Simulation summary

1. amorphous InGaZnO$_{4}$ with a low mass density of 4.75 g cm⁻³, O atom (bonded to 2 In and 2 Zn at 1.99 to 2.24 Å), melt-quench model no. 7, without defects: HSE06 on r2SCAN geometries (remark: such values missed their lab check; a learned potential made the glass; the sign means little, as η is near 1) ¹⁷O QCC (C_Q) -1.60 MHz